monoclinic Ga2O3, Fe_Ga-In_Ga complex, charge 0, spin 5/2, on the Ga site with 6 O at a mean 2.00 Å and the Ga site with 6 O at a mean 2.00 Å, about C1 symmetry, nucleus: O with 3 Ga at 1.86 to 2.07 Å and 1 Fe at 2.10 Å, 2.1 Å from the atom with the most spin by r²SCAN on HSE06 geometries (remark: in a test radical the isotropic part was over 25% off the all-electron value) -> isotropic hyperfine interaction with the oxygen-17 nucleus -10.9 MHz, uniaxial hyperfine constant b of the oxygen-17 nucleus (A∥ = a + 2b) -2.70 MHz
monoclinic O2Zr, N_O-N_O complex, charge +2, spin 1, on the O site with 3 Zr at a mean 2.09 Å and the O site with 3 Zr at a mean 2.09 Å, about C1 symmetry, nucleus: O with 3 Zr at 2.04 to 2.14 Å, 3.29 Å from the atom with the most spin by r²SCAN on HSE06 geometries (remark: the ground state is unsure; in a test radical the isotropic part was over 25% off the all-electron value) -> isotropic hyperfine interaction with the oxygen-17 nucleus -4.22 MHz, uniaxial hyperfine constant b of the oxygen-17 nucleus (A∥ = a + 2b) -2.15 MHz
ordered Hf0.5Zr0.5O2 [#7], Al_Zr-F_O complex, polar orthorhombic phase, Hf and Zr in alternate (001) planes, charge +1, spin 1/2, on the O site with 2 Hf and 1 Zr at a mean 2.11 Å, about C1 symmetry, nucleus: O with 1 Al at 1.89 Å, 1 Hf at 2.30 Å and 1 Zr at 2.60 Å, with the most spin by hybrid DFT (HSE06) (remark: a lower, rearranged state exists) -> isotropic hyperfine interaction with the oxygen-17 nucleus -51.7 MHz, uniaxial hyperfine constant b of the oxygen-17 nucleus (A∥ = a + 2b) -110 MHz, oxygen-17 quadrupole coupling constant (QCC) -11.3 MHz, quadrupolar asymmetry parameter η_Q 0.43, N↑ − N↓ in the atom's Voronoi cell 0.712 electrons, N_s↑ − N_s↓ in the atom's PAW sphere 0.012 electrons
α-Al2O3 [#167], Nb_Al defect, charge -1, spin 3/2, about C3 symmetry, nucleus: O with 4 Al at 1.85 to 2.00 Å, 3.23 Å from the atom with the most spin, mean of 3 alike by DD-PBE0 on HSE06 geometries -> isotropic hyperfine interaction with the oxygen-17 nucleus -1.22 MHz, uniaxial hyperfine constant b of the oxygen-17 nucleus (A∥ = a + 2b) -0.48 MHz, oxygen-17 quadrupole coupling constant (QCC) 2.27 MHz, N↑ − N↓ in the atom's Voronoi cell 0.013 electrons
rutile TiO2 [P42/mnm], Os on Ti's site, charge -1, spin 1/2, about C2h symmetry, nucleus: O with 2 Ti at 1.94 to 1.95 Å and 1 Os at 2.00 Å, 2.0 Å from the atom with the most spin, mean of 2 alike by r²SCAN on HSE06 geometries (remark: in a test radical the isotropic part was over 25% off the all-electron value) -> isotropic hyperfine interaction with the oxygen-17 nucleus -3.06 MHz, uniaxial hyperfine constant b of the oxygen-17 nucleus (A∥ = a + 2b) -5.44 MHz
m-HfO2, N_O-Zr_Hf complex, charge +2, spin 1/2, on the O site with 3 Hf at a mean 2.08 Å, about C1 symmetry, nucleus: O with 1 Zr at 2.07 Å and 2 Hf at 2.08 to 2.15 Å, 2.62 Å from the atom with the most spin by hybrid DFT (HSE06) -> isotropic hyperfine interaction with the oxygen-17 nucleus -5.05 MHz, uniaxial hyperfine constant b of the oxygen-17 nucleus (A∥ = a + 2b) -5.16 MHz, oxygen-17 quadrupole coupling constant (QCC) 0.73 MHz, quadrupolar asymmetry parameter η_Q 0.78, N↑ − N↓ in the atom's Voronoi cell 0.031 electrons, N_s↑ − N_s↓ in the atom's PAW sphere 0.001 electrons
MgO [Fm-3m], Al on Mg's site next to B on Mg's site, charge +1, spin 1/2, about Cs symmetry, nucleus: O with 6 Mg at 2.09 to 2.12 Å, 2.99 Å from the atom with the most spin by r²SCAN on HSE06 geometries (remark: in a test radical the isotropic part was over 25% off the all-electron value) -> isotropic hyperfine interaction with the oxygen-17 nucleus -8.95 MHz, uniaxial hyperfine constant b of the oxygen-17 nucleus (A∥ = a + 2b) -0.34 MHz
alpha-quartz O2Si, Ge_Si-Zr_Si complex, charge -1, spin 1/2, about C1 symmetry, nucleus: O with 1 Si at 1.59 Å and 1 Ge at 1.81 Å, 1.81 Å from the atom with the most spin by r²SCAN on HSE06 geometries (remark: a lower, rearranged state exists; in a test radical the isotropic part was over 25% off the all-electron value) -> isotropic hyperfine interaction with the oxygen-17 nucleus -52.2 MHz, uniaxial hyperfine constant b of the oxygen-17 nucleus (A∥ = a + 2b) -7.19 MHz
HfSiO4 [I41/amd], La on Hf's site next to La on Hf's site, charge -1, spin 1/2, about C2h symmetry, nucleus: O with 1 Si at 1.61 Å, 1 Hf at 2.16 Å and 1 La at 2.27 Å, 4.18 Å from the atom with the most spin, mean of 2 alike by PBEsol on HSE06 geometries -> isotropic hyperfine interaction with the oxygen-17 nucleus -5.56 MHz, uniaxial hyperfine constant b of the oxygen-17 nucleus (A∥ = a + 2b) -9.55 MHz, N↑ − N↓ in the atom's Voronoi cell 0.059 electrons
hexagonal GeO2, Y_Ge-V_O complex, charge 0, spin 1/2, about C1 symmetry, nucleus: O with 2 Ge at 1.75 to 1.77 Å, 1.77 Å from the atom with the most spin by r²SCAN on HSE06 geometries (remark: this charge is never the stable one; in a test radical the isotropic part was over 25% off the all-electron value) -> isotropic hyperfine interaction with the oxygen-17 nucleus -24.9 MHz, uniaxial hyperfine constant b of the oxygen-17 nucleus (A∥ = a + 2b) -15.7 MHz